DFT results

Formula  System  Functional  Remark  Mixing enthalpy ΔH_mix with respect to Sn₂S₃Se and Hf₂S₃Se in the same 2D structure [meV/atom]
HfSnS₃Se  atomically thin sheet  rev-vdW-DF2  doubtful: it includes the strain energy of another functional's geometry  60.90